{"formula": "InGa3PSb3", "sg": "R3m", "xc": "DFT (PBEsol)", "density of states within about 0.4 eV of the Fermi level [states/eV per atom]": 0.056}
{"formula": "SnSi15", "sg": "P3m1", "case": "neutral vacant Si site (site 9 of 15), simulation box of 64 atoms", "xc": "GFN1-xTB (tight binding)", "density of states within about 0.4 eV of the Fermi level [states/eV per atom]": 0.159}
{"formula": "ZrPt2Se4Te2", "sg": "P3m1", "case": "Sc substituting for Zr, 1 out of 4", "xc": "HSE06+D3(BJ)", "density of states within about 0.4 eV of the Fermi level [states/eV per atom]": 0.109}
{"formula": "Zr2Si", "sg": "I4/mcm", "case": "Cr substituting for Zr, 25% Cr-doped", "xc": "DFT (PBEsol)", "density of states within about 0.4 eV of the Fermi level [states/eV per atom]": 0.753, "spin polarisation near the Fermi level [%]": 21.55, "net spin moment of the cell [μB]": 1.23, "largest spin moment on one atom [μB]": 1.678}
{"formula": "SrMg4AgZn2", "sg": "R-3m", "case": "Cd substituting for Ag, 1 in 4", "xc": "DFT (r2SCAN)", "density of states within about 0.4 eV of the Fermi level [states/eV per atom]": 0.387}
{"formula": "CoAg2Al2", "sg": "I4mm", "case": "Ga substituting for Al (12-fold site), 1 out of 10", "xc": "DFT (LDA)", "density of states within about 0.4 eV of the Fermi level [states/eV per atom]": 0.547, "spin polarisation near the Fermi level [%]": -7.10, "net spin moment of the cell [μB]": 1.683, "largest spin moment on one atom [μB]": 0.350}
{"formula": "NbRu3", "sg": "I4/mmm", "case": "Ir substituting for Ru (site 2 of 2), 1 out of 24", "xc": "MS-B86bl", "density of states within about 0.4 eV of the Fermi level [states/eV per atom]": 1.010}
{"formula": "Hf3VZn8", "sg": "Cm", "xc": "hybrid DFT (HSE06)", "density of states within about 0.4 eV of the Fermi level [states/eV per atom]": 0.332, "spin polarisation near the Fermi level [%]": -7.01, "largest spin moment on one atom [μB]": 2.868}
{"formula": "Ca2NiZn7", "sg": "P-4m2", "case": "neutral vacant Zn site (site 1 of 5), simulation box of 30 atoms", "xc": "DFT (PBEsol)", "density of states within about 0.4 eV of the Fermi level [states/eV per atom]": 0.445}
{"formula": "HfZrTi2As2", "sg": "I4mm", "case": "neutral As-on-Zr antisite, 30-atom cell", "xc": "SOGGA11", "density of states within about 0.4 eV of the Fermi level [states/eV per atom]": 0.613}
{"formula": "Ta6Mo6S11NSe12", "case": "two-dimensional (2D) nanosheet", "xc": "optB86b-vdW", "density of states within about 0.4 eV of the Fermi level [states/eV per atom]": 0.484}
{"formula": "Ca3Pt4Si2", "sg": "C2/m", "case": "Ga substituting for Si, 1 out of 6", "xc": "TM", "density of states within about 0.4 eV of the Fermi level [states/eV per atom]": 0.479}
{"formula": "Zr2PdNi3Al2", "sg": "P3m1", "case": "Ge substituting for Al (next to 3 Ni and 3 Pd), 1 in 8", "xc": "DFT (PBEsol)", "density of states within about 0.4 eV of the Fermi level [states/eV per atom]": 0.597}
{"formula": "Y2Pt", "sg": "Pnma", "case": "Zn substituting for Pt, 1 in 8", "xc": "DFT (PBEsol)", "density of states within about 0.4 eV of the Fermi level [states/eV per atom]": 0.928}
{"formula": "Ag2Cu2O3", "sg": "Fddd", "case": "As substituting for O (next to 4 Cu), 1 in 12", "xc": "DFT (r2SCAN)", "density of states within about 0.4 eV of the Fermi level [states/eV per atom]": 0.185, "spin polarisation near the Fermi level [%]": -38.84, "net spin moment of the cell [μB]": 3, "largest spin moment on one atom [μB]": 0.552}
{"formula": "Sc3Ir2Ni", "sg": "P-3m1", "xc": "DFT (r2SCAN)", "density of states within about 0.4 eV of the Fermi level [states/eV per atom]": 0.469}
{"formula": "Ag2CuSbS4", "sg": "I-42m", "xc": "DFT (LDA)", "remark": "doubtful: the average over energy may be far from the value at the Fermi level itself, and can even change the other way", "density of states within about 0.4 eV of the Fermi level [states/eV per atom]": 0.238}
{"formula": "Ba4CaTa3O12", "sg": "Im-3m", "xc": "TM", "density of states within about 0.4 eV of the Fermi level [states/eV per atom]": 0.251}
{"formula": "Zr2VAl3", "sg": "R-3m", "xc": "DFT (r2SCAN)", "density of states within about 0.4 eV of the Fermi level [states/eV per atom]": 0.829}
{"formula": "Rh3CoGa4", "sg": "P4/mmm", "case": "neutral vacant Co site, simulation box of 32 atoms", "xc": "DFT (r2SCAN)", "density of states within about 0.4 eV of the Fermi level [states/eV per atom]": 0.314, "spin polarisation near the Fermi level [%]": 13.99, "net spin moment of the cell [μB]": 2.539, "largest spin moment on one atom [μB]": 1.181}
{"formula": "Nb2Cr3Si", "sg": "P63/mmc", "case": "Ta substituting for Nb, 8.33% Ta-doped", "xc": "DFT (r2SCAN)", "density of states within about 0.4 eV of the Fermi level [states/eV per atom]": 0.510}
{"formula": "Co3NiSi8", "sg": "C2/m", "xc": "TM", "density of states within about 0.4 eV of the Fermi level [states/eV per atom]": 0.273}
{"formula": "MgInAl", "sg": "P4/nmm", "xc": "mBEEF", "remark": "doubtful", "density of states within about 0.4 eV of the Fermi level [states/eV per atom]": 0.450}
{"formula": "Y3Pt2Au3", "sg": "P31m", "xc": "rVV10", "density of states within about 0.4 eV of the Fermi level [states/eV per atom]": 0.566}
{"formula": "La2Pd3AuP4", "sg": "P-4m2", "case": "neutral P on the Au site, simulation box of 40 atoms", "xc": "vdW-DF3-opt2", "density of states within about 0.4 eV of the Fermi level [states/eV per atom]": 0.354}
{"formula": "TaCoAl2", "sg": "P4/mmm", "case": "neutral Al-on-Co antisite, 32-atom cell", "xc": "MS1", "density of states within about 0.4 eV of the Fermi level [states/eV per atom]": 0.366, "spin polarisation near the Fermi level [%]": 3.92, "net spin moment of the cell [μB]": 4.218, "largest spin moment on one atom [μB]": 0.941}
{"formula": "Ta2Nb4Si5", "sg": "C2/c", "case": "Hf substituting for Ta, 1 out of 8", "xc": "DFT (PBEsol)", "density of states within about 0.4 eV of the Fermi level [states/eV per atom]": 0.501}
{"formula": "Ni3AuSn6", "sg": "C2/m", "xc": "HSEsol", "density of states within about 0.4 eV of the Fermi level [states/eV per atom]": 0.306}
{"formula": "PdCo2NiGe2", "sg": "P3m1", "case": "Pt substituting for Ni, 1 out of 6", "xc": "DFT (PBEsol)", "density of states within about 0.4 eV of the Fermi level [states/eV per atom]": 0.757, "spin polarisation near the Fermi level [%]": -11.72, "largest spin moment on one atom [μB]": 0.437}
{"formula": "NbRu2Al", "sg": "Fm-3m", "case": "Mo substituting for Ru, 1 out of 16", "xc": "DFT (PBEsol)", "density of states within about 0.4 eV of the Fermi level [states/eV per atom]": 0.396}
{"formula": "TaMoS3Se", "sg": "P3m1", "case": "neutral Se on the S site (site 4 of 6), simulation box of 36 atoms", "xc": "HSE06+D3(BJ)", "density of states within about 0.4 eV of the Fermi level [states/eV per atom]": 0.300}
{"formula": "ZrPtIn", "sg": "F-43m", "case": "Ni substituting for Pt, 1 out of 8", "xc": "DFT (PBEsol)", "remark": "doubtful: the average over energy may be far from the value at the Fermi level itself, and can even change the other way", "density of states within about 0.4 eV of the Fermi level [states/eV per atom]": 1.191}